r²SCAN+rVV10 gives a-As₁₇Ge₁₄Se₅₇Te₁₂ (remark: a learned potential made the glass) a mean Born effective charge of arsenic of 1.77 e, a mean Born effective charge of germanium of 2.48 e, a mean Born effective charge of selenium of -1.20 e and a mean Born effective charge of tellurium of 0.25 e.